Simulation summary

[HSE06 (VASP, unrelaxed, spin: True)] Al substituting for Si in atomic layer 1 of the interface between amorphous Ti0.50Si0.50 and Si (site 1, coordinated by 1 Ti and 4 Si, sample 23): segregation energy from the bulk = -1.19 eV, shift of the electron barrier = 0.088 eV
[r²SCAN (our DFT code, on a learned potential's structure, transmission mesh ang: 130)] Mo Σ3(111) with substitutional O at the expanded GB site: specific resistance = 0.895 fΩ m²
[r2SCAN] Ga_Si at the a-Ni0.50(Si,Ge)0.50/Si0.5Ge0.5 contact (sample 1, plane 3, site 1, neighbours: 2 Ge, 2 Si): volume added by the dopant = 0.723 Å³, energy left once the dopant is taken out = -0.0016 eV, volume change left once the dopant is taken out, in size = 0.71 Å³
[HSE06 (VASP, free layers: 2, layers: 4)] +1.3%-strained iridium (111) surface with adsorbed O atoms: O adsorption energy at 1/4 ML = -1.86 eV, change in work function at 1/4 ML = 0.25 eV
[r²SCAN (our DFT code, on a learned potential's structure, mesh ang: 45)] a Σ5(310) grain boundary in Cu with S in hole 1 and O for its roomy atom: segregation energy per defect = -1.06 eV, boundary energy = -0.72 J/m²
[HSE06 (VASP, unrelaxed)] In substituting for Si in the film (site 22, 8 Ti and 2 Si neighbors) of the amorphous Ti0.50Si0.50/Si contact (wide sample 4): segregation energy from the bulk = -0.69 eV, shift of the electron barrier = -0.002 eV
[the mean of r²SCAN and BEEF-vdW] O/Fe/Fe/V(110) at -3% strain: O adsorption energy at 1/4 ML = -2.97 eV, change in work function at 1/4 ML = 0.45 eV, energy of swapping the top two layers under oxygen = 0.00 eV/atom
[LDA (CP2K, unrelaxed, basis: double-ζ polarised, grid ry: 600, mesh ang: 24, reach ang: 12, transmission mesh ang: 130)] (20-21) ruthenium grain boundary: specific resistance = 0.484 fΩ m²
[HSE06 (our DFT code, on a learned potential's structure, mesh ang: 24)] copper sigma-11 (332) grain boundary: boundary energy = 0.71 J/m²
[the mean of r²SCAN and BEEF-vdW] oxygen adlayer on a Rh(111) slab at +1% strain with the second metal layer replaced by Ir: O adsorption energy at 1/4 ML = -1.97 eV, O adsorption energy from 1/4 to 1/2 ML = -1.58 eV, O adsorption energy from 1/2 to 1 ML = -0.78 eV, energy of swapping the top two layers under oxygen = 0.24 eV/atom
[HSE06 + spin-orbit coupling] P for Ge in the film (site 6, with 7 Ti, 1 Ge and 1 Si as neighbours) at a contact of amorphous Ti0.50(Si,Ge)0.50 on Si0.5Ge0.5, sample 4: segregation energy from the bulk = -1.40 eV, shift of the electron barrier = 0.068 eV
[the mean of r²SCAN and BEEF-vdW] oxygen adlayer on a Ni(111) slab at +2% strain with the second metal layer replaced by Cu: O adsorption energy at 1/4 ML = -2.69 eV, energy of swapping the top two layers under oxygen = 0.39 eV/atom
[HSE06 (our DFT code, on a learned potential's structure, coarse mesh)] Ru (21-30) GB with O interstitials at sites 1 and 2: segregation energy per defect = -2.02 eV, boundary energy = -0.1 J/m²
[PET-MAD (a learned potential)] Σ27(552) CSL boundary in elemental Mo: boundary energy = 1.975 J/m², excess volume = 0.240 Å
[r²SCAN (VASP, relaxed)] As-doped a-Ti0.50Si0.50/Si contact (sample 1, dopant on Si site 1 in plane 2, with 4 Si neighbors): segregation energy from the bulk = -0.63 eV, shift of the electron barrier = -0.100 eV, volume added by the dopant = 3.67 Å³
[a tunnelling model on HSE06 + spin-orbit coupling] Sb-doped a-Ti0.50Si0.50/Si contact (sample 7, dopant on Si site 3 in plane 4, with 4 Si neighbors): log10 of the contact resistivity in Ω cm² = -9.46